Calculated properties

Crystal	Space group	Case	Functional	Remark	Energy of substitution [eV]
YHfGe	P4/nmm	Ti substituting for Hf, 1 in 8	AM05	doubtful: it includes the strain energy of another functional's geometry	-0.09